Simulation summary

Crystal & Space group & Functional & Result \\
\hline
trigonal LiCdSBr & P3m1, no. 156 & r²SCAN+rVV10 shifted to the HSE06 gap & long-wavelength refractive index 1.99; ion-clamped dielectric constant 3.94; refractive index at 589 nm 2.07; optical birefringence (λ → ∞) 0.091; optical anisotropy Δn (589 nm) 0.127; Abbe number 14 \\
orthorhombic potassium copper hafnium telluride (K$_2$Cu$_2$HfTe$_4$) & C222, no. 21 & r²SCAN+rVV10 & E$_{form}$ -0.83 eV per atom \\
tetragonal InRuSbO$_6$ & P4$_2$nm, no. 102 & r²SCAN & theoretical band gap 0.85 eV \\
Y2Pd9Sn & P4/mmm & r²SCAN & mean net atomic charge of Y from Bader analysis 1.74 e; mean net atomic charge of Pd from Bader analysis -0.48 e; mean net atomic charge of Sn from Bader analysis 0.88 e \\